Crystal; Space group; System; Theory; Shortest Nb–C separation, defect charge +3 [Å]; Nb off-site displacement, q = +3 [Å]; Shortest Nb–C separation, defect charge +2 [Å]; Nb off-site displacement, q = +2 [Å]; Shortest Nb–Si separation, defect charge +1 [Å]; Nb off-site displacement, q = +1 [Å]
3C-SiC; F-43m; niobium-on-carbon substitution (NbC); hybrid DFT (HSE06); 2.11; 1.34; 2.25; 1.13; 2.28; 0.98